Q: What does HSE06 give for ordered Cd0.8Hg0.2Se in R3m, no. 160 (pressure: 4 GPa)?
A: The theoretical band gap Eg is 1.08 eV.

Task: estimate the AM05+SOC result for Cd1 In4 La1 in P4/mmm, no. 123.
Answer: theoretical band gap Eg 0.00 eV